Task: estimate the DFT-PBEsol result for Nb2Ta2VAl (C2/m, monoclinic).
Answer: mean atomic volume 16.8 A^3/atom

Q: What does DFT-PBEsol give for Li4Sr2AsPH2 (Amm2, orthorhombic)?
A: The K0 is 41 GPa.